Formula  Case  Theory  Remark  ΔEB(Ti 2p3/2) relative to the substrate line [eV]
hydroxylated (001) surface of anatase TiO2 with 4.7 terminal OH groups per nm²  surface Ti atom (bonded to 5 O, and to S of the adsorbate; 1.6 Å below the adsorbate-free surface's top heavy atom) beside intact adsorbed MeSH, 0.78 nm⁻² coverage  HSE06 ΔSCF on r2SCAN+rVV10 geometries  its lab check passed, but had no case like this; the real surface's full reconstruction is left out; less sure for a transition metal in a compound  -0.28